Calculated properties

## adlayer of dmap on Al-terminated θ-CuAl2(001), 1.83 nm² cell, dmap: 1-dimethylamino-2-propoxide
rev-vdW-DF2 results
remark: not checked against measurements; lies above a mixture of thinner and denser layers in rev-vdW-DF2
adlayer formation energy per adsorbate at 3.3 nm⁻², from CH4(g), H2O(g), NH3(g) and H2(g): 2.89 eV

## amorphous Al2O3 with 7.2 OH per nm², reaction [CHO2]* + MoCl5 → Cl* + [CHO2]MoCl4* at a full inhibitor layer of HCOOH (bound by HCOOH + OH* → CHO2* + H2O; 4.5 per nm²), less one molecule per cell,, 1.11 nm² cell, gas at 10 Pa
transition-state theory on r²SCAN+rVV10 results
remark: not checked against measurements; one patch of a glass that a learned potential made; other bonds change too; the product can fall back, so it assumes a further step that takes 1 s; the slab has a lower form; with estimated vibrations
log10 of net reaction events per site per second at 250 °C, disregarding competing reactions: -13.1
log10 of net reaction events per site per second at 400 °C, disregarding competing reactions: -12.3
log10 of net reaction events per site per second at 550 °C, disregarding competing reactions: -12.5